Simulation summary

r2SCAN meta-GGA gives Fe$_{13}$Ir$_3$ intermetallic (P4/mmm, no. 123) a computed band gap with SOC of 0.00 eV. r2SCAN meta-GGA gives Zr$_4$SiTe$_2$ (I4/mcm, no. 140) a computed band gap with SOC of 0.00 eV. r2SCAN meta-GGA predicts that NiRu$_4$Ir$_4$ intermetallic (I4/mmm, no. 139) has a computed band gap with SOC of 0.00 eV. HSE06 hybrid DFT gives AuZnSb (gold zinc antimonide) (F$\bar{4}$3m, no. 216) a computed band gap with SOC of 0.00 eV. HSE06 hybrid DFT predicts that BaMgZnBi2 (P3m1) has a computed band gap with SOC of 0.00 eV. r2SCAN meta-GGA predicts that Na$_6$SbF$_{12}$ (R$\bar{3}$, no. 148) has a computed band gap with SOC of 0.00 eV. r2SCAN meta-GGA gives CrPt$_7$ intermetallic (Fm$\bar{3}$m, no. 225) a computed band gap with SOC of 0.00 eV. r2SCAN meta-GGA predicts that V$_2$Pd$_8$Sn intermetallic (C2/m, no. 12) has a computed band gap with SOC of 0.00 eV. r2SCAN meta-GGA predicts that ScCmSe$_3$ (Cmcm, no. 63) has a computed band gap with SOC of 0.47 eV. r2SCAN meta-GGA predicts that Li$_2$Mg$_2$IrAuIn$_2$ (P$\bar{4}$m2, no. 115) has a computed band gap with SOC of 0.00 eV. r2SCAN+rVV10 gives CsTi$_5$Te$_8$ (cesium titanium telluride) (C2/m, no. 12) a computed band gap with SOC of 0.00 eV. r2SCAN meta-GGA predicts that Ca$_2$AuSn intermetallic (Fm$\bar{3}$m, no. 225) has a computed band gap with SOC of 0.00 eV. r2SCAN meta-GGA predicts that Ag$_5$Au$_4$Zn$_4$ intermetallic (I4/m, no. 87) has a computed band gap with SOC of 0.00 eV. r2SCAN meta-GGA predicts that Y$_4$Ir$_2$Ag intermetallic (R$\bar{3}$m, no. 166) has a computed band gap with SOC of 0.00 eV. r2SCAN meta-GGA predicts that YOsB$_2$ (yttrium osmium boride) (Pnma, no. 62) has a computed band gap with SOC of 0.00 eV. In the lab, it shows a band gap of 0 eV (B2LuRu type, a metal, no gap). r2SCAN+rVV10 gives Y$_3$SnTe$_2$ (yttrium tin telluride) (C2/c, no. 15) a computed band gap with SOC of 0.00 eV.